DFT results

C4H6N2O2Ge (#59)
functional: SevenNet-l3i5+D3(BJ) (machine-learned potential)
ΔH_f: -0.34 eV/atom

PdCu3Au (#8), under an applied pressure of 12 GPa
functional: PBEsol
electronic DOS in a window of about ±0.2 eV centered on the Fermi energy: 0.313 states/eV per atom